- Zr_1 on W(211): RPBE (remark: the same calculation in r2SCAN+rVV10 missed its lab check on metal adatoms) adsorption energy from the free atom (negative if bound) -6.515 eV